{"compound": "amorphous SiO2 with 4.1 OH/nm²", "system": "band of the rock of CH3 bonded to Si (2 modes per cell) at the reacting site after the step O-H* + SiMe2(NMe2)2 → O-SiMe(NMe2)2* + CH4, lateral cell size 1.5 nm²", "method": "r²SCAN+rVV10", "remark": "not checked against measurements; one small patch, and a learned potential made the glass; the product may have lower forms", "infrared intensity I_⊥ (per cell, field perpendicular to the surface plane) [km/mol]": 7.0}
{"compound": "Si(001) 2×1 surface without co-adsorbates", "system": "reaction C2H5* → H* + C2H4(g) (β-hydride elimination; the group's β H atom goes to a surface Si atom that is two bonds from its site) at the two atoms of one dimer (Si-C2H5 and Si-H), 2.36 nm² slab cell", "method": "HSE06-D3(BJ)//r²SCAN+rVV10", "remark": "not checked against measurements; a state with two lone dangling bonds may have a lower, spin-polarized form", "reaction energy ΔE_r to the isolated products [eV]": 2.05, "energy change of reaction up to the adsorbed products [eV]": 1.47, "desorption energy of the volatile product [eV]": 0.58}
{"compound": "hafnium(IV) silicate (HfSiO4)", "space_group": "I41/amd", "system": "hydrogen–vacancy complex (H_i–V_O), charge -1, C1 symmetry, local vibrational mode: the highest of 2", "method": "HSE06 at r²SCAN's lattice", "harmonic vibrational wavenumber [cm^-1]": 1560}
{"compound": "Cu20Al80 in amorphous form", "system": "quenched from the melt", "method": "LDA on PBEsol geometries", "remark": "a learned potential made the glass", "DOS at E_F [states/(eV atom)]": 0.39}
{"compound": "rhodium aluminide (RhAl)", "space_group": "Pm-3m", "system": "randomly located oxygen interstitial defects (O_i), defect-to-lattice-site ratio 2.8:100", "method": "PBEsol", "shortest O–O distance [Å]": 2.47, "minimum O–Al nearest-neighbor distance [Å]": 1.75, "minimum O–Rh nearest-neighbor distance [Å]": 2.01, "shortest Al–Al distance [Å]": 2.73, "minimum Al–Rh nearest-neighbor distance [Å]": 2.33, "shortest Rh–Rh distance [Å]": 2.72}
{"compound": "bare Mo(110)", "system": "reaction nPrCOOH → C4H7O2* + H* (by C-H scission; nPrCOOH = butanoic acid), 1.12 nm² cell, gas at 10 Pa", "method": "transition-state theory on r²SCAN+rVV10", "remark": "this method missed its lab check on sticking probabilities; assumes that the H is carried off; with estimated vibrations", "log10 of the site-normalised net rate (s⁻¹) at 150 °C, parallel reactions not considered": 4.4, "log10 of the site-normalised net rate (s⁻¹) at 250 °C, parallel reactions not considered": 4.4, "log10 of the site-normalised net rate (s⁻¹) at 350 °C, parallel reactions not considered": 4.4, "log10 of the site-normalised net rate (s⁻¹) at 450 °C, parallel reactions not considered": 4.3}
{"compound": "ionizing electron–SbO(OH) collision in the gas phase that yields the SbO cation, a neutral OH fragment and 2 free electrons", "method": "ωB97M-V//ωB97X-D3(BJ)", "remark": "not checked against measurements", "0 K thermochemical threshold energy [eV]": 11.79}
{"compound": "aqueous conversion of [Sb(C5H7O2)(OH)2] (seesaw, singlet, ligand bound by 2 carbonyl O) to [Sb(C5H8O2)(OH)3] (seesaw, singlet, ligand bound by 1 carbonyl O, protonated at carbonyl O)", "system": "balanced by liquid water; ligand, in any protonation state: acetylacetonate", "method": "r²SCAN-D4/SMD//B3LYP-D4 with no outer waters", "remark": "not checked against measurements", "change in standard Gibbs free energy at 25 °C [kJ mol⁻¹]": 11.6}
{"compound": "hydroxylated MgO(111), with 13.1 bridging OH per nm²", "system": "Si atom (bonded to 4 Cl, and to O of the surface) of intact adsorbed SiCl4, coverage 1.09 per nm²", "method": "r²SCAN ΔSCF on r²SCAN+rVV10 geometries", "remark": "its lab check passed, but had no case like this; a bond of the surface opens", "Si 2p3/2 XPS binding energy referred to the vacuum level of the surface before adsorption and calibrated to a single measured peak [eV]": 106.33}
{"compound": "non-crystalline In–Ga–Zn oxide with [In]:[Ga]:[Zn] = 3:1:2", "system": "O atom (bonded to 2 In, 1 Ga and 1 Zn; 3.04 Å from the defect) at an O vacancy holding two H (charge +2; as one H on metal and a hydroxyl; the missing O was bonded to 2 In and 1 Ga; nearest metals In at 2.1 Å, In at 2.4 Å, Ga at 2.4 Å, Ga at 3.2 Å and Zn at 3.5 Å)", "method": "r2SCAN", "remark": "such values missed their lab check; a learned potential made the glass", "¹⁷O NMR quadrupolar coupling parameter C_Q [MHz]": -1.88, "η_Q": 0.82}
{"compound": "N2 adsorbed on AlN(0001), with NH2 on three in four of the top Al atoms and NH3 on the rest", "system": "coverage 1.00 per nm², intact", "method": "RPBE-D3//r²SCAN+rVV10", "remark": "not checked against measurements; the slab has an unscreened polarization field", "electronic adsorption energy ΔE_ads, exothermic negative [eV]": -0.11}
{"compound": "hydroxylated m-ZrO2(-111), bridging OH coverage 4.5 nm⁻²", "system": "bis(ethylcyclopentadienyl)ruthenium adsorbed on a full inhibitor layer of butylphosphonic acid (bound by BuPO3H2 + OH* → PC4H10O3* + H2O; 4.5 per nm²), less one molecule per cell,, lateral cell area: 1.33 nm²", "method": "transition-state theory on rev-vdW-DF2//r²SCAN+rVV10", "remark": "not checked against measurements; the reference layer relaxed to a lower form; with estimated vibrations", "Arrhenius activation energy of molecular desorption at 250 °C [eV]": 0.78, "lg(k_des/s⁻¹), molecular desorption, T = 150 °C": 8.9, "lg(k_des/s⁻¹), molecular desorption, T = 250 °C": 10.7, "lg(k_des/s⁻¹), molecular desorption, T = 350 °C": 11.9}
{"compound": "gaseous Ta(O)Me", "system": "name: methyloxotantalum", "method": "binary-encounter-Bethe (BEB) theory on Hartree-Fock orbitals with an ωB97M-V threshold", "remark": "not checked against measurements; Hartree-Fock's electronic state may differ from DFT's; spin-contaminated", "k_ion (Maxwellian electrons, k_BT = 2 eV) [m³/s]": 8.2e-16, "k_ion (Maxwellian electrons, k_BT = 3 eV) [m³/s]": 4.2e-15, "k_ion (Maxwellian electrons, k_BT = 5 eV) [m³/s]": 2e-14, "k_ion (Maxwellian electrons, k_BT = 10 eV) [m³/s]": 8e-14}
{"compound": "CH3CH(CH3)NCHCHNC(CH3)CH3* → CH3CH(CH3)NCHCHNC(CH2)CH3* + H* on Ni/Si-terminated NiSi(111)", "method": "harmonic transition-state theory on r²SCAN+rVV10//rev-vdW-DF2", "remark": "the same calculation in rev-vdW-DF2 missed its lab check on barriers; the surface itself rearranges", "log10 of the forward rate constant in s⁻¹ at 200 °C": 3.7, "log10 of the forward rate constant in s⁻¹ at 300 °C": 5.3, "log10 of the forward rate constant in s⁻¹ at 400 °C": 6.5}
{"compound": "Si52N56H16 model of Si-rich a-SiN:H with 13% hydrogen content", "system": "reaction Si-N + HF → Si-F + H-N of one molecule with one Si-N bond, scission of a representative 1.75 Å bond, with 4 N around the attacked silicon and 3 Si around the leaving nitrogen, whose other bonds lie 118° and 127° from it", "method": "r²SCAN+rVV10", "remark": "the glass is a bond-switching model", "theoretical band gap E_g at Γ of the pristine host (no molecule present) [eV]": 2.65, "theoretical E_g (supercell, Γ, pre-reaction complex) [eV]": 2.63}
{"compound": "O dangling bond (backed by one Si) with added H near the interface of SiO2 on Si(001) (model 3)", "system": "at a depth of 5.4 Å in amorphous SiO2 from interface 1", "method": "HSE06", "remark": "one site in one model; a lower structure may be missing; this method missed its lab check", "dissociation energy for release of a free H atom, defect charge q = 0 in both initial and final states [eV]": 5.42, "hydrogen binding energy referenced to the free atom for a Fermi level at the silicon valence band edge (positive when bound) [eV]": 5.32, "E_bind (isolated H atom reference, E_F = E_V + E_g/2 of Si, > 0 if bound) [eV]": 4.76, "H binding energy with respect to the isolated atom, Fermi energy at the conduction-band edge of Si (positive if binding is favourable) [eV]": 4.19}
{"compound": "the gas-phase dissociation GeCl3(OSiMe3)⁺ → GeCl2(OSiMe3)⁺ + Cl", "method": "ωB97M-V//ωB97X-D3(BJ)", "remark": "not checked against measurements", "E_diss at 0 K [eV]": 2.19}
{"compound": "non-crystalline In–Ga–Zn oxide with [In]:[Ga]:[Zn] = 1:3:2", "system": "Zn atom (bonded to 5 O; to 4 O without the defect; 2.75 Å from the defect) at interstitial H (charge +1; as a hydroxyl; nearest metals Zn at 2.4 Å, Zn at 2.5 Å, In at 2.6 Å, Zn at 2.7 Å and Zn at 3.0 Å)", "method": "LAK on r²SCAN geometries", "remark": "such values missed their lab check; a learned potential made the glass", "electric quadrupole interaction constant C_Q(⁶⁷Zn) [MHz]": 30.4}
{"compound": "BN", "space_group": "F-43m", "system": "interstitial Li, charge +1, no free-carrier scattering, 1e20 defects/cm³", "method": "r²SCAN + T-matrix and Boltzmann transport", "remark": "this method missed its lab check on dopants that give free carriers; the defect's scattering is probably a little low", "phonon thermal conductivity at 300 K including only the defect's force-constant perturbation and not its mass [W/(m·K)]": 637}
{"compound": "amorphous SiBCN (hydrogen content 8 at.%, cell composition Si28B24N54C8H10)", "system": "one Kr atom, at the bottleneck of one simulation cell, in a ring of 3 Si, 4 B, 1 C and 6 N atoms, centered 1.44 Å from the nearest atom of the unperturbed glass, shortest contact Kr–H 2.46 Å", "method": "PBE0-D3(BJ) on r²SCAN+rVV10 geometries", "remark": "not checked against measurements; the glass is a bond-switching model; bonds of the glass change", "permeation barrier (highest point on the lowest-barrier path through the glass, relative to the free gas) [eV]": 3.10, "percolation barrier for diffusion through the glass, measured from the deepest site [eV]": 3.53}
{"compound": "O adatom on freestanding monolayer 1T-ZrS2", "method": "HSE06", "remark": "the same atoms are lower as another defect; not checked against measurements", "neutral defect formation energy referenced to O2 gas [eV]": -0.42}
{"compound": "D8m pentamolybdenum trisilicide", "method": "PBEsol", "remark": "not checked against measurements", "total Fermi surface area, summed over both spins [Å⁻²]": 19.7, "Fermi velocity averaged over the Fermi surface [×10⁵ m/s]": 3.60, "DOS at E_F [states/(eV atom)]": 0.531}
{"compound": "saddle point for F migration into the Si-terminated (111) surface of CoSi2", "system": "2.0 fluorine atoms nm⁻², on the path linking the energetically preferred shallow (≤ 2.58 Å) and deeper (2.58–5.16 Å) subsurface positions", "method": "rev-vdW-DF2", "F local-mode frequency, lower of two normal to the migration path, host frozen [cm^-1]": 259, "F vibrational frequency (higher of two transverse modes, frozen lattice) [cm^-1]": 512}
{"compound": "beta-carborundum", "system": "platinum-on-carbon substitution (Pt_C), net charge: +1, unpaired electrons: 1", "method": "HSE06", "remark": "from a small supercell, whose images affect the defect strongly", "platinum–silicon distance for the 3 closest silicon neighbors [Å]": 2.24, "Pt–Si bond-stretching stiffness for each of the 3 Si atoms closest to Pt [eV/Å²]": 14.8, "4th shortest Pt–Si interatomic distance [Å]": 2.26, "k_stretch(Pt–Si) for the 4th nearest Si [eV/Å²]": 13.6}